DFT results

Q: What does RPBE on r2SCAN geometries give for Mn migration by the vacancy mechanism in NbC [Fm-3m] (on C's site, paired with a vacancy of C) (remark: not checked against measurements; the ideal crystal is unstable in this method; activation energies built on it missed their lab check)?
A: The migration barrier (in all three dimensions) is 2.02 eV and the top of the highest hop in which the guest moves (above the lowest guest-vacancy pair) is 0.89 eV.

Q: What does r²SCAN give for Ru diffusing by the vacancy mechanism in IrAl [Pm3̄m] (from substitutional Ru on the Al sublattice plus an Al vacancy, the most stable pair having Ru on an Ir site) (remark: not checked against measurements; the ideal crystal is unstable in this method; an upper bound; activation energies built on it missed their lab check)?
A: The migration barrier (in all three dimensions) is 2.08 eV and the top of the highest hop in which the guest moves (above the lowest guest-vacancy pair) is 1.87 eV.

Q: What does RPBE+D4 give for diffusion of the interstitial N along the coincidence interface of Al3Sc(111) with two sheets of graphene (matched at 3:16 surface cells, rotated by 30°, graphene strained by 1.8% and 1.8%) (remark: the same calculation in r2SCAN missed its lab check; an idealized interface)?
A: The migration barrier (along [10-1]) is 0.91 eV, the migration barrier (along [-12-1]) is 0.91 eV, the migration barrier in the easiest direction minus the bulk's is -0.15 eV and the migration barrier in the easiest direction minus the bulk's, plus the segregation energy is -0.75 eV.

Task: estimate the PBEsol on r2SCAN geometries result for Sc diffusing by the vacancy mechanism in Ru [P6₃/mmc] (Ru-site substitutional–vacancy pair, vacancy also on the Ru site) (remark: not checked against measurements).
Answer: migration barrier (in all three dimensions) 2.33 eV, top of the highest hop in which the guest moves (above the lowest guest-vacancy pair) 0.37 eV and solute-vacancy binding energy (positive if they attract) 0.40 eV